Formula	Space group	Case	Method	Result
Zr₁₆Al₅N₁₂	Pmma, #51	-	r2SCAN meta-GGA	volume per atom 14.0 Å³/atom
AlGaAu₂O₄	P3̄m1, #164	(101̄0) surface	r2SCAN meta-GGA	VBM depth below vacuum 4.92 eV